Relaxed structures from a DFT study of Ruddlesden-Popper Sr5Ti4O13 with 2 Al for Ti and 1 O vacancy in 2 formula units; lowest arrangement found, stress-free

They can include metastable forms, forms that only their symmetry keeps from distorting, and reference structures, such as a clean host or a free molecule. Many lattices were held, and may come from another functional. Learned potentials proposed many of the starting structures, and made any amorphous part.

A crystal, started in the Ruddlesden–Popper n = 4 structure (Al2Sr10Ti6O25), loosely relaxed in PBEsol with the lattice free:
{"group": "Amm2", "cell": {"a": 5.447, "b": 5.446, "c": 35.871}, "sites": [["Al", "2b", 0.5, 0, 0.169], ["Al", "2b", 0.5, 0, 0.9418], ["O", "2a", 0, 0, 0.2794], ["O", "2a", 0, 0, 0.3899], ["O", "2a", 0, 0, 0.5019], ["O", "2a", 0, 0, 0.6079], ["O", "2a", 0, 0, 0.7147], ["O", "2b", 0.5, 0, 0.2188], ["O", "2b", 0.5, 0, 0.78], ["O", "2b", 0.5, 0, 0.8897], ["O", "2b", 0.5, 0, 0.9974], ["O", "8f", 0.2486, 0.2495, 0.3352], ["O", "8f", 0.2523, 0.2478, 0.945], ["O", "8f", 0.2569, 0.2431, 0.0578], ["O", "8f", 0.2597, 0.2401, 0.1587], ["Sr", "2a", 0, 0, 0.1079], ["Sr", "2a", 0, 0, 0.2102], ["Sr", "2a", 0, 0, 0.7851], ["Sr", "2a", 0, 0, 0.8907], ["Sr", "2a", 0, 0, 0.9934], ["Sr", "2b", 0.5, 0, 0.2856], ["Sr", "2b", 0.5, 0, 0.3908], ["Sr", "2b", 0.5, 0, 0.4935], ["Sr", "2b", 0.5, 0, 0.608], ["Sr", "2b", 0.5, 0, 0.7109], ["Ti", "2a", 0, 0, 0.3329], ["Ti", "2a", 0, 0, 0.4418], ["Ti", "2a", 0, 0, 0.5538], ["Ti", "2a", 0, 0, 0.6608], ["Ti", "2b", 0.5, 0, 0.0467], ["Ti", "2b", 0.5, 0, 0.8354]]}

A crystal, started in the Ruddlesden–Popper n = 4 structure (Al2Sr10Ti6O25), loosely relaxed in PBEsol with the lattice free:
{"group": "Cmmm", "cell": {"a": 5.448, "b": 35.805, "c": 5.448}, "sites": [["Al", "4j", 0, 0.0597, 0.5], ["O", "2b", 0, 0.5, 0], ["O", "4i", 0, 0.2818, 0], ["O", "4i", 0, 0.3934, 0], ["O", "4j", 0, 0.1094, 0.5], ["O", "4j", 0, 0.2183, 0.5], ["O", "16r", 0.2407, 0.0509, 0.2593], ["O", "16r", 0.2492, 0.3373, 0.2492], ["Sr", "2a", 0, 0, 0], ["Sr", "2c", 0, 0.5, 0.5], ["Sr", "4i", 0, 0.1062, 0], ["Sr", "4i", 0, 0.2126, 0], ["Sr", "4j", 0, 0.2873, 0.5], ["Sr", "4j", 0, 0.3938, 0.5], ["Ti", "4i", 0, 0.3359, 0], ["Ti", "4i", 0, 0.4472, 0], ["Ti", "4j", 0, 0.1637, 0.5]]}

A crystal, started in the Ruddlesden–Popper n = 4 structure (Al2Sr10Ti6O25), loosely relaxed in PBEsol with the lattice free:
{"group": "C2", "cell": {"a": 5.5, "b": 35.078, "c": 5.503, "beta": 90.18}, "sites": [["Al", "4c", 0.2271, 0.306, 0.2273], ["O", "2a", 0, 0.0859, 0], ["O", "2a", 0, 0.2057, 0], ["O", "2a", 0, 0.3058, 0], ["O", "2a", 0, 0.4073, 0], ["O", "2a", 0, 0.5885, 0], ["O", "2a", 0, 0.6996, 0], ["O", "2a", 0, 0.8059, 0], ["O", "2a", 0, 0.9123, 0], ["O", "2b", 0, 0.0899, 0.5], ["O", "2b", 0, 0.1991, 0.5], ["O", "2b", 0, 0.3059, 0.5], ["O", "2b", 0, 0.4129, 0.5], ["O", "2b", 0, 0.5924, 0.5], ["O", "2b", 0, 0.6938, 0.5], ["O", "2b", 0, 0.9174, 0.5], ["O", "4c", 0.2117, 0.7554, 0.7111], ["O", "4c", 0.2132, 0.8566, 0.7125], ["O", "4c", 0.2311, 0.1446, 0.2274], ["O", "4c", 0.2353, 0.4682, 0.2309], ["O", "4c", 0.2429, 0.533, 0.7343], ["Sr", "4c", 0.2438, 0.463, 0.7557], ["Sr", "4c", 0.2467, 0.5385, 0.2536], ["Sr", "4c", 0.248, 0.253, 0.752], ["Sr", "4c", 0.2481, 0.3583, 0.7518], ["Sr", "4c", 0.2486, 0.145, 0.7514], ["Ti", "4c", 0.2466, 0.9128, 0.7472], ["Ti", "4c", 0.2472, 0.7001, 0.7475], ["Ti", "4c", 0.2487, 0.0883, 0.2494]]}

A crystal, started in the Ruddlesden–Popper n = 4 structure (Al2Sr10Ti6O25), loosely relaxed in PBEsol with the lattice free:
{"group": "Amm2", "cell": {"a": 5.437, "b": 5.437, "c": 36.075}, "sites": [["Al", "2a", 0, 0, 0.1703], ["Al", "2a", 0, 0, 0.8329], ["O", "2a", 0, 0, 0.0002], ["O", "2a", 0, 0, 0.2198], ["O", "2a", 0, 0, 0.7806], ["O", "2a", 0, 0, 0.8899], ["O", "2b", 0.5, 0, 0.2801], ["O", "2b", 0.5, 0, 0.3919], ["O", "2b", 0.5, 0, 0.5036], ["O", "2b", 0.5, 0, 0.6093], ["O", "2b", 0.5, 0, 0.7156], ["O", "8f", 0.2405, 0.24, 0.1599], ["O", "8f", 0.2435, 0.2435, 0.0596], ["O", "8f", 0.2487, 0.2479, 0.8365], ["O", "8f", 0.2493, 0.2494, 0.947], ["Sr", "2a", 0, 0, 0.2866], ["Sr", "2a", 0, 0, 0.3858], ["Sr", "2a", 0, 0, 0.4964], ["Sr", "2a", 0, 0, 0.6102], ["Sr", "2a", 0, 0, 0.7131], ["Sr", "2b", 0.5, 0, 0.1099], ["Sr", "2b", 0.5, 0, 0.2114], ["Sr", "2b", 0.5, 0, 0.7863], ["Sr", "2b", 0.5, 0, 0.8858], ["Sr", "2b", 0.5, 0, 0.9963], ["Ti", "2a", 0, 0, 0.049], ["Ti", "2a", 0, 0, 0.9401], ["Ti", "2b", 0.5, 0, 0.3324], ["Ti", "2b", 0.5, 0, 0.4422], ["Ti", "2b", 0.5, 0, 0.5559], ["Ti", "2b", 0.5, 0, 0.6623]]}

A crystal, started in the Ruddlesden–Popper n = 4 structure (Al2Sr10Ti6O25), relaxed in PBEsol with the lattice free:
{"group": "C2", "cell": {"a": 5.439, "b": 35.871, "c": 5.44, "beta": 90.01}, "sites": [["Al", "2b", 0, 0.8299, 0.5], ["Al", "2b", 0, 0.9507, 0.5], ["O", "2a", 0, 0.2836, 0], ["O", "2a", 0, 0.3908, 0], ["O", "2a", 0, 0.4975, 0], ["O", "2a", 0, 0.6082, 0], ["O", "2a", 0, 0.7187, 0], ["O", "2b", 0, 0.0003, 0.5], ["O", "2b", 0, 0.1084, 0.5], ["O", "2b", 0, 0.2186, 0.5], ["O", "2b", 0, 0.7798, 0.5], ["O", "4c", 0.217, 0.5536, 0.7187], ["O", "4c", 0.2187, 0.0536, 0.7829], ["O", "4c", 0.2389, 0.9415, 0.2575], ["O", "4c", 0.2403, 0.8398, 0.7407], ["O", "4c", 0.2407, 0.8398, 0.2596], ["O", "4c", 0.2416, 0.1632, 0.2413], ["O", "4c", 0.2421, 0.6631, 0.2577], ["O", "4c", 0.2425, 0.9415, 0.7389], ["Sr", "2a", 0, 0.1083, 0], ["Sr", "2a", 0, 0.214, 0], ["Sr", "2a", 0, 0.7888, 0], ["Sr", "2a", 0, 0.8919, 0], ["Sr", "2a", 0, 0.998, 0], ["Sr", "2b", 0, 0.2888, 0.5], ["Sr", "2b", 0, 0.3919, 0.5], ["Sr", "2b", 0, 0.498, 0.5], ["Sr", "2b", 0, 0.6082, 0.5], ["Sr", "2b", 0, 0.7134, 0.5], ["Ti", "2a", 0, 0.3379, 0], ["Ti", "2a", 0, 0.4439, 0], ["Ti", "2a", 0, 0.5547, 0], ["Ti", "2a", 0, 0.6649, 0], ["Ti", "2b", 0, 0.0542, 0.5], ["Ti", "2b", 0, 0.1646, 0.5]]}

A crystal, started in the Ruddlesden–Popper n = 4 structure (Al2Sr10Ti6O25), relaxed in r2SCAN+rVV10 with the lattice free:
{"group": "C2", "cell": {"a": 5.445, "b": 35.939, "c": 5.445, "beta": 90.0}, "sites": [["Al", "2b", 0, 0.83, 0.5], ["Al", "2b", 0, 0.9509, 0.5], ["O", "2a", 0, 0.2838, 0], ["O", "2a", 0, 0.3909, 0], ["O", "2a", 0, 0.4974, 0], ["O", "2a", 0, 0.6081, 0], ["O", "2a", 0, 0.7185, 0], ["O", "2b", 0, 0.0001, 0.5], ["O", "2b", 0, 0.1083, 0.5], ["O", "2b", 0, 0.2185, 0.5], ["O", "2b", 0, 0.7802, 0.5], ["O", "4c", 0.222, 0.5535, 0.7236], ["O", "4c", 0.2236, 0.0535, 0.7779], ["O", "4c", 0.2389, 0.9418, 0.2585], ["O", "4c", 0.2399, 0.8399, 0.7402], ["O", "4c", 0.2402, 0.8399, 0.26], ["O", "4c", 0.2415, 0.9418, 0.7389], ["O", "4c", 0.2445, 0.163, 0.2443], ["O", "4c", 0.245, 0.663, 0.2548], ["Sr", "2a", 0, 0.1082, 0], ["Sr", "2a", 0, 0.2141, 0], ["Sr", "2a", 0, 0.7888, 0], ["Sr", "2a", 0, 0.8919, 0], ["Sr", "2a", 0, 0.998, 0], ["Sr", "2b", 0, 0.2887, 0.5], ["Sr", "2b", 0, 0.3919, 0.5], ["Sr", "2b", 0, 0.498, 0.5], ["Sr", "2b", 0, 0.6081, 0.5], ["Sr", "2b", 0, 0.7135, 0.5], ["Ti", "2a", 0, 0.3381, 0], ["Ti", "2a", 0, 0.444, 0], ["Ti", "2a", 0, 0.5546, 0], ["Ti", "2a", 0, 0.6647, 0], ["Ti", "2b", 0, 0.0541, 0.5], ["Ti", "2b", 0, 0.1644, 0.5]]}

A crystal, started in the Ruddlesden–Popper n = 4 structure (Al2Sr10Ti6O25), relaxed in LDA with the lattice free:
{"group": "C2", "cell": {"a": 5.387, "b": 35.539, "c": 5.387, "beta": 90.01}, "sites": [["Al", "2b", 0, 0.83, 0.5], ["Al", "2b", 0, 0.9505, 0.5], ["O", "2a", 0, 0.2835, 0], ["O", "2a", 0, 0.3907, 0], ["O", "2a", 0, 0.4976, 0], ["O", "2a", 0, 0.6084, 0], ["O", "2a", 0, 0.7189, 0], ["O", "2b", 0, 0.0002, 0.5], ["O", "2b", 0, 0.1085, 0.5], ["O", "2b", 0, 0.2189, 0.5], ["O", "2b", 0, 0.7798, 0.5], ["O", "4c", 0.2139, 0.5536, 0.7154], ["O", "4c", 0.2155, 0.0536, 0.7861], ["O", "4c", 0.2387, 0.9415, 0.2571], ["O", "4c", 0.2399, 0.1632, 0.2398], ["O", "4c", 0.2403, 0.8399, 0.7408], ["O", "4c", 0.2406, 0.6631, 0.2593], ["O", "4c", 0.2408, 0.8399, 0.2596], ["O", "4c", 0.2429, 0.9415, 0.7387], ["Sr", "2a", 0, 0.1085, 0], ["Sr", "2a", 0, 0.2141, 0], ["Sr", "2a", 0, 0.7887, 0], ["Sr", "2a", 0, 0.8918, 0], ["Sr", "2a", 0, 0.9979, 0], ["Sr", "2b", 0, 0.2887, 0.5], ["Sr", "2b", 0, 0.3917, 0.5], ["Sr", "2b", 0, 0.4979, 0.5], ["Sr", "2b", 0, 0.6084, 0.5], ["Sr", "2b", 0, 0.7135, 0.5], ["Ti", "2a", 0, 0.3379, 0], ["Ti", "2a", 0, 0.4439, 0], ["Ti", "2a", 0, 0.5546, 0], ["Ti", "2a", 0, 0.6648, 0], ["Ti", "2b", 0, 0.0542, 0.5], ["Ti", "2b", 0, 0.1646, 0.5]]}
